Task: estimate the r2SCAN+rVV10 result for (111)-oriented polar orthorhombic Hf0.5Zr0.5O2 (space group Pca2_1) between short-circuited (0001)-oriented ruthenium electrodes (6 cation planes thick, ordered alloy, hcp Ru strained to fit the film, abrupt single-domain model, polarization counted from cubic fluorite, with Al in place of the metal of the electrode's first plane at its top interface, polarized away from the top interface, at the interface that the polarization points toward) (remark: not checked against measurements).
Answer: areal density of contacts from the film's O to the electrode's Ru 6.6 per nm², shortest length of contacts from the film's O to the electrode's Ru 2.04 Å, mean length of contacts from the film's O to the electrode's Ru 2.09 Å, areal density of contacts from the film's Zr to the electrode's Ru 17.7 per nm², shortest length of contacts from the film's Zr to the electrode's Ru 2.93 Å and mean length of contacts from the film's Zr to the electrode's Ru 3.38 Å